Task: estimate the DFT-LDA result for ZrO₂ (polar orthorhombic, No. 29) doped with Sc and Nb on 12.5% and 12.5% of the cation sites respectively (stress-free, one quasi-random Zr24Sc4Nb4O64 cell, single domain, axis 1 the long one and 3 along the polarization as counted from fluorite) (remark: not checked against measurements).
Answer: elastic constant C44 84 GPa, elastic constant C55 90 GPa and elastic constant C66 127 GPa

Q: What does r²SCAN+rVV10 give for polar orthorhombic (Pca21) ZrO2 with Mg on 3.12% of the cation sites and compensating vacancies on 1.56% of the O sites ((001) film at +2% biaxial strain, one quasi-random Zr31MgO63 cell, single domain, axis 1 the long one and 3 along the polarization as counted from fluorite) (remark: not checked against measurements)?
A: The elastic constant C44 is 76 GPa, the elastic constant C55 is 61 GPa and the elastic constant C66 is 93 GPa.

Q: What does DFT-LDA give for In-substituted polar orthorhombic ZrO₂ with In on 6.25% of cation sites and 1.56% of the O sites vacant to compensate it (stress-free, one quasi-random Zr30In2O63 cell, single domain, axis 1 the long one and 3 along the polarization as counted from fluorite) (remark: not checked against measurements)?
A: The elastic constant C44 is 80 GPa, the elastic constant C55 is 82 GPa and the elastic constant C66 is 114 GPa.

Task: estimate the HSE06 hybrid DFT result for Cr-substituted polar orthorhombic ZrO₂ with Cr on 6.25% of cation sites and 1.56% of the O sites vacant to compensate it (stress-free, one quasi-random Zr30Cr2O63 cell, single domain, axis 1 the long one and 3 along the polarization as counted from fluorite) (remark: not checked against measurements).
Answer: elastic constant C44 83 GPa, elastic constant C55 65 GPa and elastic constant C66 112 GPa

Q: What does r²SCAN+rVV10 give for W-doped polar orthorhombic (Pca2_1) Hf₀.₅Zr₀.₅O₂ with W on 6.25% of the cation sites and compensating vacancies on 3.12% of the cation sites (stress-free, one quasi-random Zr15Hf14W2O64 cell, single domain, axis 1 the long one and 3 along the polarization as counted from fluorite) (remark: not checked against measurements)?
A: The elastic constant C44 is 85 GPa, the elastic constant C55 is 83 GPa and the elastic constant C66 is 122 GPa.

Q: What does r²SCAN+rVV10 give for La-substituted polar orthorhombic Hf₀.₅Zr₀.₅O₂ with La on 6.25% of cation sites and 1.56% of the O sites vacant to compensate it ((001) film at +1% biaxial strain, one quasi-random Hf15Zr15La2O63 cell, single domain, axis 1 the long one and 3 along the polarization as counted from fluorite) (remark: not checked against measurements)?
A: The elastic constant C44 is 85 GPa, the elastic constant C55 is 73 GPa and the elastic constant C66 is 104 GPa.

Task: estimate the DFT (PBEsol) result for Hf₀.₅Zr₀.₅O₂ (polar orthorhombic, Pca2_1) with Mg on 3.12% of cation sites and O-site vacancies of which 1.56% of O sites are compensating and 3.12% uncompensated (stress-free, one quasi-random Zr16Hf15MgO61 cell, single domain, axis 1 the long one and 3 along the polarization as counted from fluorite) (remark: not checked against measurements).
Answer: elastic constant C44 73 GPa, elastic constant C55 75 GPa and elastic constant C66 110 GPa

Task: estimate the DFT (PBEsol) result for polar orthorhombic (Pca21) Hf0.5Zr0.5O2 with Gd on 12.5% of the cation sites and compensating vacancies on 3.12% of the O sites ((111) film at +2% biaxial strain, one quasi-random Hf14Zr14Gd4O62 cell, single domain, axis 1 the long one and 3 along the polarization as counted from fluorite) (remark: not checked against measurements; the polar phase is strongly distorted).
Answer: elastic constant C44 61 GPa, elastic constant C55 44 GPa and elastic constant C66 57 GPa

Task: estimate the r2SCAN meta-GGA result for Sr-substituted polar orthorhombic HfO₂ with Sr on 6.25% of cation sites and 3.12% of the O sites vacant to compensate it (stress-free, one quasi-random Hf30Sr2O62 cell, single domain, axis 1 the long one and 3 along the polarization as counted from fluorite) (remark: not checked against measurements).
Answer: elastic constant C44 90 GPa, elastic constant C55 76 GPa and elastic constant C66 107 GPa

Task: estimate the r2SCAN meta-GGA result for Lu-substituted polar orthorhombic ZrO₂ with Lu on 18.8% of cation sites and 4.69% of the O sites vacant to compensate it (stress-free, one quasi-random Zr26Lu6O61 cell, single domain, axis 1 the long one and 3 along the polarization as counted from fluorite) (remark: not checked against measurements; the polar phase is strongly distorted).
Answer: elastic constant C44 63 GPa, elastic constant C55 60 GPa and elastic constant C66 69 GPa

Task: estimate the DFT (PBEsol) result for germanium-doped Hf₀.₅Zr₀.₅O₂ in the polar Pca2_1 phase, Ge on 6.25% of cation sites ((111) film at -2% biaxial strain, one quasi-random Hf15Zr15Ge2O64 cell, single domain, axis 1 the long one and 3 along the polarization as counted from fluorite) (remark: not checked against measurements).
Answer: elastic constant C44 80 GPa, elastic constant C55 68 GPa and elastic constant C66 114 GPa

Task: estimate the DFT-LDA result for polar orthorhombic (Pca21) ZrO2 with Al on 3.12% of the cation sites, Ga on 3.12% of the cation sites and compensating vacancies on 1.56% of the O sites (stress-free, one quasi-random Zr30AlGaO63 cell, single domain, axis 1 the long one and 3 along the polarization as counted from fluorite) (remark: not checked against measurements).
Answer: elastic constant C44 63 GPa, elastic constant C55 55 GPa and elastic constant C66 101 GPa

Task: estimate the r2SCAN meta-GGA result for polar orthorhombic (Pca21) HfO2 (stress-free, single domain, axis 1 the long one and 3 along the polarization as counted from fluorite) (remark: not checked against measurements).
Answer: elastic constant C44 98 GPa, elastic constant C55 94 GPa and elastic constant C66 138 GPa

Task: estimate the r²SCAN+rVV10 result for Ca-substituted polar orthorhombic ZrO₂ with Ca on 3.12% of cation sites and 1.56% of the O sites vacant to compensate it ((111) film at -1% biaxial strain, one quasi-random Zr31CaO63 cell, single domain, axis 1 the long one and 3 along the polarization as counted from fluorite) (remark: not checked against measurements).
Answer: elastic constant C44 85 GPa, elastic constant C55 85 GPa and elastic constant C66 118 GPa

Task: estimate the r2SCAN meta-GGA result for Ga/F co-substituted polar orthorhombic ZrO₂, Ga at 6.25% of the cation sublattice and F at 3.12% of the anion sublattice (stress-free, one quasi-random Zr30Ga2O62F2 cell, single domain, axis 1 the long one and 3 along the polarization as counted from fluorite) (remark: not checked against measurements).
Answer: elastic constant C44 77 GPa, elastic constant C55 65 GPa and elastic constant C66 102 GPa

Task: estimate the DFT (PBEsol) result for titanium-doped Hf₀.₅Zr₀.₅O₂ in the polar Pca2_1 phase, Ti on 3.12% of cation sites (stress-free, one quasi-random Zr16Hf15TiO64 cell, single domain, axis 1 the long one and 3 along the polarization as counted from fluorite) (remark: not checked against measurements).
Answer: elastic constant C44 85 GPa, elastic constant C55 85 GPa and elastic constant C66 125 GPa

Q: What does DFT-LDA give for Sb-substituted polar orthorhombic HfO₂ with Sb on 18.8% of cation sites and 4.69% of the O sites vacant to compensate it (stress-free, one quasi-random Hf26Sb6O61 cell, single domain, axis 1 the long one and 3 along the polarization as counted from fluorite) (remark: not checked against measurements)?
A: The elastic constant C44 is 80 GPa, the elastic constant C55 is 64 GPa and the elastic constant C66 is 103 GPa.

Q: What does DFT (PBEsol) give for cerium-doped HfO₂ in the polar Pca2_1 phase, Ce on 12.5% of cation sites ((111) film at +2% biaxial strain, one quasi-random Hf28Ce4O64 cell, single domain, axis 1 the long one and 3 along the polarization as counted from fluorite) (remark: not checked against measurements)?
A: The elastic constant C44 is 78 GPa, the elastic constant C55 is 61 GPa and the elastic constant C66 is 98 GPa.

Q: What does DFT-LDA give for Al-substituted polar orthorhombic HfO₂ with Al on 18.8% of cation sites and 4.69% of the O sites vacant to compensate it (stress-free, one quasi-random Hf26Al6O61 cell, single domain, axis 1 the long one and 3 along the polarization as counted from fluorite) (remark: not checked against measurements; the polar phase is strongly distorted)?
A: The elastic constant C44 is 60 GPa, the elastic constant C55 is 22 GPa and the elastic constant C66 is 90 GPa.

Q: What does r2SCAN meta-GGA give for Sc-substituted polar orthorhombic Hf₀.₅Zr₀.₅O₂ with Sc on 6.25% of cation sites and 1.56% of the O sites vacant to compensate it ((001) film at +3% biaxial strain, one quasi-random Hf15Zr15Sc2O63 cell, single domain, axis 1 the long one and 3 along the polarization as counted from fluorite) (remark: not checked against measurements)?
A: The elastic constant C44 is 74 GPa, the elastic constant C55 is 34 GPa and the elastic constant C66 is 76 GPa.

Task: estimate the DFT-LDA result for ZrO₂ (polar orthorhombic, No. 29) doped with La and Ta on 3.12% and 3.12% of the cation sites respectively (stress-free, one quasi-random Zr30LaTaO64 cell, single domain, axis 1 the long one and 3 along the polarization as counted from fluorite) (remark: not checked against measurements).
Answer: elastic constant C44 85 GPa, elastic constant C55 90 GPa and elastic constant C66 126 GPa

Task: estimate the DFT (PBEsol) result for Gd-substituted polar orthorhombic Hf₀.₅Zr₀.₅O₂ with Gd on 6.25% of cation sites and 1.56% of the O sites vacant to compensate it ((001) film at -3% biaxial strain, one quasi-random Hf15Zr15Gd2O63 cell, single domain, axis 1 the long one and 3 along the polarization as counted from fluorite) (remark: not checked against measurements).
Answer: elastic constant C44 84 GPa, elastic constant C55 88 GPa and elastic constant C66 133 GPa

Task: estimate the r2SCAN meta-GGA result for orthorhombic Pca2_1 Hf₀.₅Zr₀.₅O₂ with Al and Sc on 3.12% and 3.12% of the cation sites and compensating V_O on 1.56% of the O sites (stress-free, one quasi-random Hf15Zr15AlScO63 cell, single domain, axis 1 the long one and 3 along the polarization as counted from fluorite) (remark: not checked against measurements).
Answer: elastic constant C44 82 GPa, elastic constant C55 71 GPa and elastic constant C66 112 GPa

Task: estimate the DFT-LDA result for Ba-substituted polar orthorhombic ZrO₂ with Ba on 3.12% of cation sites and 1.56% of the O sites vacant to compensate it ((111) film at -1% biaxial strain, one quasi-random Zr31BaO63 cell, single domain, axis 1 the long one and 3 along the polarization as counted from fluorite) (remark: not checked against measurements).
Answer: elastic constant C44 86 GPa, elastic constant C55 92 GPa and elastic constant C66 121 GPa